CeSeBr (P4/nmm); DFT-r2SCAN; formation energy from the elements -2.09 eV/atom